Computed values

Compound & Symmetry & Case & Functional & Remark & Result \\
\hline
aqueous-phase hydrolysis by H2O of the Si–O bond of the SiO_xN_y model cluster Si(NH₂)(OH)₂-OSiH₃ & - & microsolvated by 3 additional waters, in pure water, associative channel & ωB97M-V/C-PCM//B3LYP-D4 & this method missed its lab check; the change with temperature is unreliable; probably overstates the barrier, as another protonated group would leave first & per-bond log10 TST rate (rate in s⁻¹) in water alone at T = 80 °C 1.9; per-bond log10 TST rate (rate in s⁻¹) in water alone at T = 160 °C 2.2 \\
clean Ru(0001) & - & 1.57 nm² of surface per supercell & r²SCAN+rVV10 & - & work function Φ 5.14 eV \\
beta-silicon nitride & - & oxygen substituting for nitrogen complexed with phosphorus substituting for silicon, charge +1, spin 1/2, on the N site with 3 Si at a mean 1.73 Å, about Cs symmetry, nucleus: Si with 4 N at 1.71 to 1.79 Å, 2.76 Å from the atom with the most spin, mean of 2 alike & r²SCAN on HSE06 geometries & this charge is never the stable one; the isotropic part lacks core polarization & isotropic part of the ²⁹Si hyperfine tensor -5.12 MHz; axial component b of the ²⁹Si hyperfine tensor (A∥ = a + 2b) -1.39 MHz \\
SiO₂(101) (α-cristobalite, 4.9 single silanols/nm²) & - & cell's unreacted O-H bonds (3, held in place) around the step O-H* + HfCl4 → O-HfCl3* + HCl, computational cell 1.6 nm² in area & PBEsol Born charges & not checked against measurements; rough, from few k-points & total IR intensity of their stretching modes before the reaction step (electric field normal to the surface) 22 km/mol \\
Ti & P63/mmc & Ag migration by the interstitial mechanism & optB86b-vdW on r²SCAN geometries & not checked against measurements; activation energies built on it missed their lab check & migration energy in the (001) plane 0.68 eV; migration barrier for purely interstitial diffusion, without occupying a host lattice site 0.24 eV \\
OH-terminated amorphous Ta₂O₅ (4.7 OH nm⁻²) & - & reaction O-H* + SiMe3(NMe2) → O-SiMe3* + HNMe2 (SiMe3(NMe2) = (dimethylamino)trimethylsilane), 1.27 nm² of surface per supercell & r²SCAN+rVV10 & this method missed its lab check on barriers; a lower path may exist; one patch of a glass that a learned potential made; the slab has a lower form & activation energy Ea referenced to the adsorbed state 0.55 eV; ΔETS (vs. separated reactants) -0.79 eV \\
perovskite CaHfO3 & - & (110) film at -2% biaxial strain, space group Pnma, pseudocubic axes a ≤ b, single domain at 0 K and fixed strain & PBEsol & not checked against measurements & avg. static dielectric constant κ 26.5; through-thickness static relative permittivity 25.5; static dielectric constant along a 24.9; εb(0) 24.9; static permittivity εc 29.7 \\
antiparallel HfS₂ homobilayer switching from AbC AcB to AbC BaC stacking by interlayer sliding & - & -4% equibiaxial strain, bottom-up stacking notation, uppercase anions & LDA & not checked against measurements & shear domain-wall energy per unit length in the FK model 0.668 eV/nm; tensile domain-wall energy per unit length in the FK model 1.086 eV/nm; domain wall (DW) width (tensile type, Frenkel-Kontorova estimate) 8.18 nm \\
initially bare W(110), then modified (added F: 10.6 per nm²) & - & recoil ejection of F from the surface, kick along the outward normal to the F atom, which has 2 F-W bonds to the surface and is outermost, 0.85 nm² cell at 0 K, one trajectory after a recoil of 5.636 eV & r²SCAN molecular dynamics & - & surface-normal KE of F (t = 7.4 fs) 4.42 eV; surface-normal KE of F (t = 16.26 fs) 2.77 eV; surface-normal KE of F (t = 25.55 fs) 1.77 eV; surface-normal KE of F (t = 39.61 fs) 1.15 eV; surface-normal KE of F (t = 56.31 fs) 0.92 eV \\
diamond cubic silicon & Fd3̄m & silicon vacancy complexed with chlorine in an interstitial position, most stable configuration of each charge state & DD-r²SCAN & the spin is unsure & charge-state transition level (+1/0) referenced to the VBM 0.65 eV; pressure coefficient of ε(+1/0) − EV 9 meV/GPa; ∂(E_CBM − ε(+1/0))/∂P -26 meV/GPa \\
the reaction MoO2I2* → MoOI2* + O* on Mo(111) & - & - & r²SCAN+rVV10//rev-vdW-DF2 & this method puts whole depositions too far uphill; a bond is so stretched that an adsorbate may be little more than its pieces & reaction energy for separately adsorbed reactants and products 0.14 eV \\
bare TiN (100) substrate & - & surface Ti atom (bonded to H and 5 N; 0.1 Å above the adsorbate-free surface's top heavy atom) beside reacted tBuCOOH (split into C5H9O2 (on Ti) and H (on Ti)), surface coverage 0.86 nm⁻² & PBEsol ΔSCF on r²SCAN+rVV10 geometries & its lab check passed, but had no case like this; other products may be lower & Ti 2p3/2 binding energy shift relative to the substrate peak 0.14 eV \\
cyclo[C(O)CH₂CHCHCHCH₂CH₂CH]* + O* → cyclo[C(O)CH₂CHCHCHCHCH₂CH]* + OH* on Cu(111) & - & - & r²SCAN+rVV10//rev-vdW-DF2 & not checked against measurements & reaction energy for separately adsorbed reactants and products -0.36 eV \\
aqueous-phase complex formation equilibrium [Al(H₂O)₆]³⁺ + HO₂⁻ ⇄ [Al(HO₂)(H₂O)₅]²⁺ + H₂O & - & ligand, in any protonation state: peroxide & ωB97M-V/SMD//B3LYP-D4 with no outer waters & this method missed its lab check; the method's mean absolute error on like measurements is 8.1 log units & binding constant expressed as log10 K at 25 °C 18.5; ΔrG⦵(25 °C) -105.5 kJ mol⁻¹ \\
amorphous InGaZnO4 of low density (5.53 g/cm³) & - & O atom (bonded to 4 In; 3.28 Å from the defect) at an O vacancy holding one H (charge +1; as H on metal; the missing O was bonded to 2 In, 1 Ga and 1 Zn; nearest metals Ga at 1.7 Å, Zn at 2.0 Å, In at 2.6 Å, In at 2.9 Å and Ga at 3.2 Å) & r2SCAN & not checked against measurements; a learned potential made the glass; without the cell's charged background, about 0.2 eV higher per unit of positive charge; with the core hole its sign may differ & initial-state chemical shift of the O 1s binding energy from its mean in the defect-free film -0.06 eV; initial-state O 1s core-level binding energy shift relative to the same atom in the defect-free structure 0.01 eV \\
amorphous indium gallium zinc oxide with an atomic ratio of In:Ga:Zn = 1:1:4 & - & Zn atom (neighbours O at 1.87, 2.03 and 2.24 Å; H at 1.60 Å; nearest metal Ga at 2.69 Å; 1.6 Å from the defect) at interstitial H (charge -1; as H on metal; nearest metals Zn at 1.6 Å, Zn at 1.7 Å, Zn at 2.9 Å, Ga at 3.2 Å and In at 3.5 Å) & HSE06 on r²SCAN geometries & such values missed their lab check; a learned potential made the glass; usually not the lowest form at this charge; includes a lasting rearrangement of the glass & ⁶⁷Zn quadrupole coupling constant (C_Q) 31.9 MHz; EFG tensor asymmetry 0.86 \\
O vacancy in an m-HfO₂(010) stack contacted on both sides by TiN(001) electrodes & - & in m-HfO₂, 4.4 Å from the outermost atomic plane of the electrode at interface 2, coordinated by 4 Hf, 9.4×10¹³ cm⁻² & r2SCAN & one site in one model; not checked against measurements & defect formation energy at the electrode Fermi level, referenced to O₂ molecules 6.26 eV; energy change for transferring the O from this site into the electrode in place of an inner N, which shifts towards or into the interface (negative when favourable) 6.35 eV; oxygen scavenging energy of this site, with the O filling an existing N vacancy of the electrode (negative = favorable) 1.69 eV; segregation energy of this site's O to the nearer interface (negative = segregation favored) 0.38 eV \\
MoCl₃* → MoCl₂* + Cl* on the Si-terminated Mo₃Si(110) surface & - & - & rev-vdW-DF2 & this method puts whole depositions too far uphill & reaction energy for separately adsorbed reactants and products 0.00 eV \\
Si–Br cleavage of SiH₃-Br by F⁻ (in water) & - & 3 additional explicit water molecules, 1 M etchant, associative mechanism & r²SCAN-D4/SMD//B3LYP-D4 & this method missed its lab check; rough, as its top isn't a saddle & activation free energy at 25 °C (largest rise from the reactants or any earlier minimum) 29.5 kJ mol⁻¹; log10 of the per-bond transition state theory rate in s⁻¹ at 25 °C in 1 M etchant 7.6 \\
the gas-phase ion-pair formation e⁻ + InBr3(py) → InBr3⁻ + pyridine⁺ + e⁻ & - & py: pyridine & ωB97M-V//ωB97X-D3(BJ) & not checked against measurements & 0 K thermochemical limit for the reaction 8.02 eV \\
CH3C(CH2)CH3 adsorbed on Al/Ni-terminated NiAl(110) & - & - & rev-vdW-DF2 & - & adsorption zero-point energy difference, adsorbed minus free state 0.01 eV; q_Bader(ads) -0.03 e; work function change upon adsorption at one adsorbate per 0.94 nm² -0.60 eV; wavenumber of the stiffest harmonic adsorbate mode 3116 cm^-1 \\
hydroxylated α-Al2O3(0001), with 15.3 bridging OH per nm² & - & band of the bend of OH bonded to two Al (mixed with the bend of OH bonded to two Al and Hf; the 2nd highest in wavenumber of 4 such; 2 modes per cell) at the reacting site after the step O-H* + O-HfCl3* → (O)2HfCl2* + HCl (earlier: HfCl4 binds at O-H and loses Cl as HCl), 1.4 nm² cell & rev-vdW-DF2 & such values missed their lab check in r2SCAN+rVV10; the product may have lower forms & intensity-weighted average harmonic wavenumber 912 cm^-1 \\
PtSi & Pnma & free-standing 0.76 nm diameter [001] nanowire, 18 atoms per repeat, as Pt9Si9, 300 K, current along the wire & PBEsol on rescaled r²SCAN geometries & not checked against measurements; partly reconstructed from the ideal cut & conductance in the ballistic limit (Fermi energy shifted by -0.2 eV) 1.83 G₀; conductance in the ballistic limit (Fermi energy shifted by -0.1 eV) 1.84 G₀; conductance in the ballistic limit (Fermi energy shifted by +0.1 eV) 2.79 G₀; conductance in the ballistic limit (Fermi energy shifted by +0.2 eV) 2.24 G₀ \\
dissociation of MoO₂Br* into MoO₂* and Br* on Si-terminated hexagonal MoSi₂(101̄1) & - & - & harmonic transition-state theory on rev-vdW-DF2 & this method missed its lab check on barriers; the surface itself rearranges & 300 °C reverse rate constant per site at unit coverages, log10(k/s⁻¹) 6.8 \\